{"compound": "WCaRa2O6", "space_group": "No. 225", "system": "temperature: 900, bands: hse06, carriers: electrons, doping: 19", "method": "AMSET without the carriers' screening of phonons (r²SCAN's bands fitted to HSE06's, with spin-orbit coupling)", "μn at 900 K from AMSET [cm²/Vs]": 2, "electron drift mobility along the second-best axis at T = 900 K from AMSET [cm²/Vs]": 2, "polar optical phonon (POP) fraction of intrinsic electron scattering at 900 K [%]": 100, "intrinsic electron–polar-phonon scattering rate at 900 K [per ps]": 849.6, "electron mobility at n = 10¹⁹ cm⁻³ and 900 K (AMSET) [cm²/Vs]": 2, "electron conductivity σn at 900 K (10¹⁹ electrons/cm³, AMSET) [S/cm]": 3}
{"compound": "CuTlO", "space_group": "No. 88", "system": "temperature: 900, bands: hse06, carriers: electrons, doping: 19", "method": "AMSET without the carriers' screening of phonons (r²SCAN's bands fitted to HSE06's, with spin-orbit coupling)", "μn at 900 K from AMSET [cm²/Vs]": 17, "electron drift mobility along the second-best axis at T = 900 K from AMSET [cm²/Vs]": 21, "polar optical phonon (POP) fraction of intrinsic electron scattering at 900 K [%]": 97, "intrinsic electron–polar-phonon scattering rate at 900 K [per ps]": 275.2, "electron mobility at n = 10¹⁹ cm⁻³ and 900 K (AMSET) [cm²/Vs]": 16, "electron conductivity σn at 900 K (10¹⁹ electrons/cm³, AMSET) [S/cm]": 26}
{"compound": "scheelite-type WPbO4", "space_group": "No. 88", "system": "temperature: 900, bands: hse06, carriers: electrons, doping: 19", "method": "AMSET without the carriers' screening of phonons (r²SCAN's bands fitted to HSE06's, with spin-orbit coupling)", "μn at 900 K from AMSET [cm²/Vs]": 1, "electron drift mobility along the second-best axis at T = 900 K from AMSET [cm²/Vs]": 2, "polar optical phonon (POP) fraction of intrinsic electron scattering at 900 K [%]": 100, "intrinsic electron–polar-phonon scattering rate at 900 K [per ps]": 1038.2, "electron mobility at n = 10¹⁹ cm⁻³ and 900 K (AMSET) [cm²/Vs]": 1, "electron conductivity σn at 900 K (10¹⁹ electrons/cm³, AMSET) [S/cm]": 2}
{"compound": "Re3W3TlSe8", "space_group": "No. 146", "system": "temperature: 900, bands: hse06, carriers: electrons, doping: 19", "method": "AMSET without the carriers' screening of phonons (r²SCAN's bands fitted to HSE06's, with spin-orbit coupling)", "μn at 900 K from AMSET [cm²/Vs]": 5, "electron drift mobility along the second-best axis at T = 900 K from AMSET [cm²/Vs]": 5, "polar optical phonon (POP) fraction of intrinsic electron scattering at 900 K [%]": 98, "intrinsic electron–polar-phonon scattering rate at 900 K [per ps]": 177.8, "electron mobility at n = 10¹⁹ cm⁻³ and 900 K (AMSET) [cm²/Vs]": 5, "electron conductivity σn at 900 K (10¹⁹ electrons/cm³, AMSET) [S/cm]": 8}